Calculated properties

crystal; symmetry; system; theory; result
LiO₃Ru; C2/c; -; HSE06; theoretical smallest direct band-gap energy E_g,dir 2.44 eV
Ba₄Mn₃O₃₂P₈Po; C2/m; -; r2SCAN+U; ΔH_f -2.58 eV atom⁻¹
MgO₂Zn; Pna2₁; -; r2SCAN; "theoretical density 4.26 g cm⁻³; signed distance to the hull of all other phases (positive above) 53 meV/atom"
Gd₅Rh₁₁; F4̄3m; neutral vacant Rh site (Va_Rh), Rh-rich; r2SCAN; E_form 0.21 eV
AsCs₂La₂S₂; R3̄m; -; optB86b-vdW; ΔH_f -1.58 eV atom⁻¹
O₅PaV; Pbcm; -; PBEsol; ΔH_f -3.00 eV atom⁻¹
Re₄Ta₂TiW₃; R3̄m; (101̄7) slab; r2SCAN; work function 4.52 eV
CrMn₄Si₂; P4/nmm; -; r2SCAN; "highest magnetic moment on any atom 3.65 μ_B; saturation magnetisation μ_0M_s 0.00 T; spin polarization ratio at the Fermi energy (absolute value) 0.00 %"